At the OFR2 level, Zn3PdBa (#221) shows a density of states N(E) averaged over approximately EF ± 0.2 eV of 0.503 states/eV per atom.